Simulation summary

When an Ag interstitial defect (Agᵢ) in Sr₃YB₃O₉ (R-3) is calculated with r²SCAN, the binding energy (BE) of one additional Ag atom is -4.89 eV, the effective volume of one added silver atom is 30.4 Å3 and the Ag-induced change in net cell magnetic moment (one atom added) is 1 μB.